* HoNiC2 (space group Amm2): r²SCAN, for the best-conducting or the mean polarisation photon energy at which the interband ε2 reaches 1 for the best-conducting or the mean polarization 0.43 eV
* TiTeS (space group P3m1): r²SCAN+rVV10, for the best-conducting or the mean polarisation photon energy at which the interband ε2 reaches 1 for the best-conducting or the mean polarization 0.44 eV
* Li4ReO5 (space group I4/m): r²SCAN, for the best-conducting or the mean polarisation photon energy at which the interband ε2 reaches 1 for the best-conducting or the mean polarization 0.87 eV, lowest plasmon energy for the most conductive or the average polarisation 1.85 eV
* Mg2Sn9O13 (space group C2/m): r²SCAN, for the best-conducting or the mean polarisation photon energy at which the interband ε2 reaches 1 for the best-conducting or the mean polarization 1.25 eV
* Cs3In2Sb2 (space group Immm): r²SCAN+rVV10, for the best-conducting or the mean polarisation photon energy at which the interband ε2 reaches 1 for the best-conducting or the mean polarization 1.38 eV, lowest plasmon energy for the most conductive or the average polarisation 0.61 eV